When CH2CCH(CH2)O on Rh(100) is calculated with rev-vdW-DF2, the smallest bond length between C of the adsorbate and Rh of the surface is 2.01 Å, the smallest bond length between H of the adsorbate and Rh of the surface is 2.01 Å, the smallest bond length between O of the adsorbate and Rh of the surface is 2.04 Å, the length of the longest C-C bond within the adsorbed species is 1.52 Å and the C-O bond length of the adsorbed species is 1.47 Å.